Computed values

formula; symmetry; system; functional; remark; lowest phonon resonance frequency (sharp or broad resonance) in the scattering phase shifts [THz]
alpha-GaN; -; Al in an interstitial position, net charge +3 e; HSE06 (partly with r2SCAN force constants) + T-matrix; "not checked against measurements; the defect's scattering is probably a little low; a charged defect's resonance can depend on the cell's size"; 3.3
c-In2O3; -; indium vacancies, In(C2) site, q = -3; r2SCAN + T-matrix; "not checked against measurements; the defect's scattering is probably a little low; a charged defect's resonance can depend on the cell's size; the change in the bonds probably reaches beyond the atoms calculated; a lower structure may have been missed; this charge state may not be the stable one"; 3.9
beta-Ga2O3; C2/m; interstitial As, charge +5; PBEsol (partly with r2SCAN force constants) + T-matrix; "not checked against measurements; the defect's scattering is probably a little low; a charged defect's resonance can depend on the cell's size"; 2.1
zinc-blende GaP; F-43m; substitutional Y impurity at the Ga site, charge state q = 0; HSE06 (partly with r2SCAN force constants) + T-matrix; "not checked against measurements; from a small supercell, whose images affect the defect strongly"; 1.9
C; Fd-3m; Se on C's site, charge +2; r2SCAN + T-matrix; not checked against measurements; 9.1
zinc-blende InAs; F-43m; Cr on In's site, charge +1, 2 unpaired electrons; r2SCAN + T-matrix; "not checked against measurements; the defect's scattering is probably a little low; a charged defect's resonance can depend on the cell's size; leaves out scattering by the defect's spin or reorientation; the host's gap nearly or wholly closes in this functional"; 2.3
alpha-Al2O3; -; C in an interstitial position, net charge -2 e; HSE06 (partly with r2SCAN force constants) + T-matrix; "not checked against measurements; the defect's scattering is probably a little low; a charged defect's resonance can depend on the cell's size"; 3.9
BN; F-43m; C on B's site, neutral, 1 unpaired electron; PBEsol (partly with r2SCAN force constants) + T-matrix; "not checked against measurements; leaves out scattering by the defect's spin or reorientation"; 22
wurtzite ZnO; -; N in an interstitial position, q = +1, 2 unpaired spins; PBEsol (partly with r2SCAN force constants) + T-matrix; "not checked against measurements; the defect's scattering is probably a little low; a charged defect's resonance can depend on the cell's size; leaves out scattering by the defect's spin or reorientation; from a small supercell, whose images affect the defect strongly"; 2.5
ZnInGaO4; R3m; substitutional B impurity at the In site, charge state +3, 1 unpaired e⁻, B relaxed off-site, ordered model; r2SCAN + T-matrix; "not checked against measurements; the defect's scattering is probably a little low; a charged defect's resonance can depend on the cell's size; leaves out scattering by the defect's spin or reorientation; the real, disordered material conducts heat much less well"; 2.1
zinc-blende GeSi; F-43m; Ir on Ge's site, ordered model, neutral, 1 unpaired electron; PBEsol (partly with r2SCAN force constants) + T-matrix; "not checked against measurements; leaves out scattering by the defect's spin or reorientation; from a small supercell, whose images affect the defect strongly; the real, disordered material conducts heat much less well"; 1.7
4H-SiC; -; substitutional Ca impurity at the C site, 4H, Ca on the C(h) site, relaxed off-center, q = +3, 1 unpaired electron; HSE06 (partly with r2SCAN force constants) + T-matrix; "not checked against measurements; the defect's scattering is probably a little low; a charged defect's resonance can depend on the cell's size; leaves out scattering by the defect's spin or reorientation; rough, as its electronic state depends on the k-points"; 2.8
cubic BAs; F-43m; Sb on B's site, neutral; HSE06 (partly with r2SCAN force constants) + T-matrix; "not checked against measurements; rough, as its electronic state depends on the k-points; rough, as an atom is too loosely held to be harmonic; the force constants are rough"; 1.2